AgCd2AlS4 [Ama2]
functional: r²SCAN
hole mass (harmonic mean over directions): 0.507 m_e

CdHg2ZnS4 [I-42m]
functional: r2SCAN+SOC
hole mass (harmonic mean over directions): 0.229 m_e

SnGeS2Se2 [P2_1/m], free-standing 2D crystal, 3L
functional: r²SCAN
hole mass (harmonic mean over directions): 0.449 m_e

Hf2Pt4Se8TeS3 [P1]
functional: rev-vdW-DF2
hole mass (harmonic mean over directions): 0.866 m_e

Sr5Ta4O15 [P-3m1]
functional: GAM
hole mass (harmonic mean over directions): 1.542 m_e

Cd3SnSe4 [I-42m]
functional: AM05
hole mass (harmonic mean over directions): 0.754 m_e

Na2BeGeSe4 [I-4]
functional: HSE06
hole mass (harmonic mean over directions): 0.517 m_e

InGaAlP3 [Cc]
functional: r2SCAN+D3(BJ)
hole mass (harmonic mean over directions): 0.274 m_e

CdZn3Se3Te [Imm2]
functional: PBEsol
hole mass (harmonic mean over directions): 0.190 m_e

Cu2Ge3O8 [C2/m]
functional: mBEEF
remark: not the ground state; doubtful
hole mass (harmonic mean over directions): 1.916 m_e

PdGeSe3 [C2/m]
functional: mTASK
hole mass (harmonic mean over directions): 1.199 m_e
median energy of the optical transitions: 4.615 eV

KRbTiBrCl5 [Imm2]
functional: PBEsol
remark: doubtful
hole mass (harmonic mean over directions): 1.121 m_e

Sn3Si3N8 [Pm]
functional: r²SCAN
remark: doubtful
hole mass (harmonic mean over directions): 2.189 m_e

Ga2SeSTe [Cc]
functional: r²SCAN
remark: doubtful
hole mass (harmonic mean over directions): 0.541 m_e

Ag6Ga4Al2Se9S3 [P1]
functional: PBEsol
hole mass (harmonic mean over directions): 0.258 m_e
energy of mixing from Ag3Ga2AlSe6 and Ag3Ga2AlS6 in the I-4 structure: 2.462 meV/atom

Hf2SSe3 [Pmn21], sheet, 2 layers
functional: r2SCAN+D3(BJ)
hole mass (harmonic mean over directions): 0.209 m_e

Ga6Te5Se [Cm]
functional: rVV10
hole mass (harmonic mean over directions): 0.176 m_e
shear modulus (Hill average): 15.28 GPa
Young's modulus (Hill average): 38.31 GPa
Poisson's ratio (Hill average): 0.254

Ca5As4P4 [C2/m]
functional: r2SCAN-L
hole mass (harmonic mean over directions): 0.651 m_e

Ca2HgBr6 [C2/m], free-standing 2D crystal, 3L
functional: r2SCAN+D3(BJ)
remark: doubtful
hole mass (harmonic mean over directions): 0.878 m_e

CsAsF4 [C2]
functional: HSEsol+SOC
remark: doubtful
hole mass (harmonic mean over directions): 5.356 m_e

Pb4SnTe5 [I4/mmm]
functional: GAM
hole mass (harmonic mean over directions): 0.129 m_e

SrSbO3 [R3]
functional: HSE06
hole mass (harmonic mean over directions): 4.673 m_e

PbAt2 [P6_3mc], free-standing 2D crystal, 1 monolayer
functional: SCAN
hole mass (harmonic mean over directions): 0.995 m_e

Zn4Sb3PI4 [Cm]
functional: PBEsol+D3
hole mass (harmonic mean over directions): 0.234 m_e
energy of mixing from ZnSbI and ZnPI in the Cmcm structure: 4.510 meV/atom